{"formula": "interstitial H near the interface of amorphous ZrO2 on amorphous Al2O3", "case": "0.6 Å into the amorphous Al2O3 from interface 1, bonded to 1 O at charge +1, bonded to 2 Zr at charge -1", "xc": "DFT-HSE06", "remark": "one site in one model; shallow levels aren't counted", "thermodynamically stable charge state with E_F at the valence band maximum of amorphous ZrO2 [e]": 1, "thermodynamically stable charge state for E_F at the a-ZrO2 CBM [e]": -1}